Calculated properties

With PET-OMat-S (machine-learned potential), we obtain for Zr3Fe2Cu (Cmmm) a cell volume per atom of 16 Å^3/atom.